LAK ΔSCF on r²SCAN geometries gives a Pt atom (bonded to 1 O at 2.10 Å and 9 Pt at 2.72 to 2.88 Å; in the electrode's outer plane) in a stack of ZrO2 (amorphous) between the (111) faces of two platinum electrodes (remark: atoms' shifts narrowly missed their lab check; one small model of the interface) a Pt 4f chemical shift from the mean binding energy in the electrode interior of 0.50 eV.
r2SCAN meta-GGA predicts that a Zn atom (bonded to 3 O; to 4 O without the defect; 1.83 Å from the defect) at an O vacancy (charge 0; the missing O was bonded to 1 In, 1 Ga and 2 Zn; nearest metals Ga at 1.7 Å, Zn at 1.8 Å, Zn at 1.9 Å, In at 2.6 Å and Ga at 3.3 Å) in amorphous In-Ga-Zn oxide (In:Ga:Zn = 3:1:2) (remark: not checked against measurements; a learned potential made the glass; with the core hole its sign may differ) has an initial-state contribution to the Zn 1s binding energy shift from the average over Zn atoms in the defect-free film of 1.09 eV and an initial-state Zn 1s core-level shift (CLS) from the same atom's binding energy in the pristine structure of 0.93 eV.
PBE0-D3(BJ)//ωB97X-D3(BJ) predicts that the gas-phase dissociation ZrF2(OH)2 → ZrF2(OH) + OH (remark: not checked against measurements) has a bond dissociation energy at 0 K of 5.33 eV.
RPBE gives AlTi (space group No. 123) (L10 structure, in tension along [001], other stresses relaxed) (remark: not checked against measurements; in r2SCAN an instability sets in before the peak) an ε_eng at peak tensile stress of 35 %.
PBEsol + transition-state theory with r²SCAN vibrations gives paired Sc and Si vacancies in ScSi (space group No. 63) (remark: the same calculation in r2SCAN missed its lab check on diffusion in compounds) a log10 D_d ∥ c (defect diffusivity in cm²/s, T = 300 °C) of -12.8.
scalar-relativistic LDA predicts that an isolated system of one neutral vanadium atom and one neutral technetium atom (lowest state identified, atoms colliding head-on, vs. initial relative kinetic energy) (remark: not checked against measurements) has a distance of closest approach at 1000 eV of 0.587 Å and a distance of closest approach at 3000 eV of 0.4054 Å.
r2SCAN meta-GGA gives S substituting for Al at the coincidence interface of Al3Sc(111) with Si-terminated 3C-SiC(111) (most stable site, one solute atom per 1.16 nm², matched at 4:13 surface cells, rotated by 13.9°, SiC strained by 4.1% and 4.1%) (remark: an idealized interface, with no sites tried inside the SiC) a solute-to-nearest-Si distance for the S solute of 2.18 Å, a solute-to-nearest-Al distance for the S solute of 2.44 Å, a solute-to-nearest-Sc distance for the S solute of 2.77 Å, a Bader charge of the sulfur solute of -1.66 e, a local magnetic moment of the S solute from Hirshfeld analysis of 0.00 μ_B and a Voronoi cell volume of the S solute of 18.3 Å^3.
ωB97M-V//ωB97X-D3(BJ) predicts that the gas-phase dissociation Ru(allyl)2(CO)2⁺ → Ru(allyl)(CO)2⁺ + allyl (remark: not checked against measurements) has a fragmentation energy at 0 K of 2.10 eV.
r²SCAN+rVV10 predicts that the reaction Al-O + H2O → Al-OH + H-O of one molecule with one Al-O bond in a-HfAl2O5 (at one 1.96 Å bond picked as typical, with the attacked Al bonded to 6 O, and the leaving O to 4 Al at angles of 92°, 102° and 166° to the bond, in the product) (remark: a learned potential made the glass; other bonds change too; the molecule falls apart with no barrier) has an attacked-Al Bader charge of 2.50 e, a q_Bader(leaving O) of -1.58 e, a Bader charge q of the O from the incoming molecule of -1.52 e and an atoms-in-molecules (AIM) net charge of the transferred hydrogen of 0.66 e.
scalar-relativistic r²SCAN predicts that an isolated system of one neutral ruthenium atom and one neutral iodine atom (lowest state identified, atoms colliding head-on, vs. initial relative kinetic energy) (remark: not checked against measurements) has a distance of closest approach at 1 eV of 1.950 Å, a distance of closest approach at 3 eV of 1.873 Å, a distance of closest approach at 10 eV of 1.712 Å, a distance of closest approach at 30 eV of 1.502 Å, a distance of closest approach at 100 eV of 1.230 Å and a distance of closest approach at 300 eV of 0.973 Å.
transition-state theory on optB88-vdW//r²SCAN+rVV10 predicts that the reaction MoCp2H2 → MoH(C5H5)2* + H* (MoCp2H2 = bis(cyclopentadienyl)dihydridomolybdenum) at a full inhibitor layer of aniline (bound by aniline → C6H6N* + ½ H2; 2.6 per nm²) on pristine Mo(110) (in-plane cell area 1.54 nm², pressure of the gas 10 Pa) (remark: not checked against measurements; a spectator ligand has slipped on or left its metal; assumes that the H is carried off; from a constrained structure, not a true saddle; the inhibitors move aside, over an unknown barrier; with estimated vibrations) has a log10(net TOF / s⁻¹) at 150 °C, without competing reactions of -28.7, a log10(net TOF / s⁻¹) at 250 °C, without competing reactions of -23.5 and a log10(net TOF / s⁻¹) at 350 °C, without competing reactions of -19.9.
LC-ωPBE-D3(BJ)/SMD//B3LYP-D4 predicts that the aqueous cleavage of the Si-N bond of Si(OH)2F-NHSiH3 (a cluster model of silicon nitride) by water (3 further explicit waters, in pure water, associative path) (remark: this method missed its lab check; ωB97M-V's Si-N barriers are far below those from measured etch rates) has a maximum Gibbs energy rise from the reactants or any minimum to a later transition state at 25 °C of 54.5 kJ mol⁻¹ and a log10 of the per-bond transition state theory rate in s⁻¹ at 25 °C in pure H2O of 3.2.